Computed values

gaseous MoCpH2, name: (cyclopentadienyl)dihydridomolybdenum by G0W0@ωB97X-D3(BJ)//ωB97X-D3(BJ) (remark: not checked against measurements) -> electron binding energy of occupied level 7, numbered downward from the highest with degenerate levels taken together 10.1 eV, electron binding energy of occupied level 8, numbered downward from the highest with degenerate levels taken together 10.6 eV, electron binding energy of occupied level 9, numbered downward from the highest with degenerate levels taken together 11.0 eV, electron binding energy of occupied level 10, numbered downward from the highest with degenerate levels taken together 13.9 eV, electron binding energy of occupied level 11, numbered downward from the highest with degenerate levels taken together 14.1 eV, electron binding energy of occupied level 12, numbered downward from the highest with degenerate levels taken together 14.6 eV